compound; symmetry; system; method; remark; result
β-Si3N4(0001) (6.0 NH2/nm², 6.0 NH/nm²); -; "N atom (in Cl4H3N2Si2; bonded to H, N and Si; accepting an H bond from N) of the adsorbed product of the step N-Si(SiCl3)Cl2* + N2H4 → N-Si(SiCl3)Cl(NHNH2)* + HCl (earlier: Si2Cl6 binds at N-H and loses Cl as HCl; SiCl3 = trichlorosilyl), areal coverage of 0.67 per square nanometer"; PBEsol ΔSCF on r2SCAN+rVV10 geometries; "not checked against measurements; the product may have lower forms"; N 1s binding energy minus that of N bonded to 2 H and N in gaseous N2H4 -2.16 eV
wurtzite GaN; P63mc; Cd on Ga's site next to interstitial Li, charge 0, atom: N with 3 Ga at 1.93 to 1.95 Å, 1 Li at 1.95 Å and 1 Cd at 2.25 Å, 1.9 Å from the defect; HSE06 ΔSCF on r2SCAN geometries; such values missed their lab check; N 1s core-level binding energy shift from the defect-free crystal -0.35 eV
bare, unpassivated (-111) surface of the monoclinic polymorph of HfO2; -; N atom (bonded to 2 C and Hf) of intact adsorbed HfCp(NMe2)3, areal coverage of 0.76 per square nanometer; HSE06 ΔSCF on r2SCAN+rVV10 geometries; not checked against measurements; N 1s core-level shift (CLS) vs. N bonded to 2 C and Hf in gas-phase CpHf(NMe2)3, averaged over 3 such atoms -0.42 eV
adsorbate-free Ge(100) with buckled Ge-Ge dimers in a p(2×2) arrangement; -; N atom (bonded to 2 C and Si) of intact adsorbed SiH3(NiPr2), areal coverage of 0.78 per square nanometer; PBEsol ΔSCF on r2SCAN+rVV10 geometries; not checked against measurements; N 1s BE shift from the gas-phase SiH3(NiPr2) value for N with bonds to 2 C and Si -0.30 eV